First-principles data

Within r2SCAN+rVV10, CSe2 (carbon diselenide) (Pa-3, cubic) (at a pressure of 4 GPa) is found to have an enthalpy difference with respect to the P42/mnm structure of -13.88 meV atom⁻¹.